Task: estimate the r2SCAN+rVV10 result for Ba2CuAs3 (space group Fmmm).
Answer: plasma energy 2.32 eV, root-mean-square Fermi velocity 4.36 ×10⁵ m/s, λ × ρ0 42.7 ×10⁻¹⁶ Ω m², lowest free-carrier plasma energy 1.30 eV, largest principal value of ωp 2.79 eV and electrical resistivity times electron mean free path (ρ·λ) for transport along the best axis 30.5 ×10⁻¹⁶ Ω m²